Mn5 Pt1 Ti6 in Immm, orthorhombic by r²SCAN => dNN(Ti–Mn) 2.53 Å, dNN(Ti–Pt) 2.67 Å
Ca3LaFe4O12 in Pm by r2SCAN+U => dNN(Fe–O) 1.90 Å, dNN(Ca–O) 2.33 Å, dNN(La–O) 2.42 Å